First-principles data

We ran PBEsol on AgHg₂InSe₂S₂ in Cm and found that its average volume per atom is 26 A^3/atom.